Simulation summary

DLPNO-CCSD(T)/CBS//B3LYP-D4 plus ωB97M-V/SMD solvation run on aqueous-phase attack of the OH⁻ ion that cleaves the Si–N bond of Si(NH2)(OH)2-NH2 (a cluster representing silicon nitride), associative pathway, 3 additional explicit waters, etchant concentration 1 mol/L (remark: this method missed its lab check) finished: Gibbs energy of the fourth intermediate relative to the separated reactants (adduct, 25 °C) = 5.4 kJ/mol, Gibbs energy of the fourth transition state relative to the separated reactants (Si-N breaks, 25 °C) = 7.6 kJ/mol